Computed values

surface reaction cyclo[CH(CH₂CH₃)CH₂CH₂CH₂CH₂](ads) → cyclo[C(CH₂CH₃)CH₂CH₂CH₂CH₂](ads) + H(ads) on Mo(110) | RPBE//rev-vdW-DF2 | ETS − E(gas-phase reactant) 1.61 eV
SiH₃OH(ads) → SiH₃(ads) + OH(ads) on Ru(101̄5) | optB88-vdW//rev-vdW-DF2 (remark: the same calculation in rev-vdW-DF2 missed its lab check; it probably has a faster way to split; only an estimate, as no saddle converged; a reactant or product has no intact minimum) | ETS − E(gas-phase reactant) -1.50 eV
reaction Rh(acac)(CO)2* → Rh(acac)(CO)* + CO* on Rh(111) precovered with 23.5 B per nm², 1.57 nm² cell, acac: acetylacetonate | optB88-vdW//rev-vdW-DF2 (remark: the same calculation in rev-vdW-DF2 missed its lab check on clean surfaces' barriers; the layer has a lower arrangement that the search missed; the surface itself rearranges; the search may have missed a lower arrangement of the layer; only an estimate, as no saddle converged) | ETS − E(gas-phase reactant) -2.79 eV | coverage-induced shift of the transition-state energy from its clean-surface value, both relative to the gas phase 0.24 eV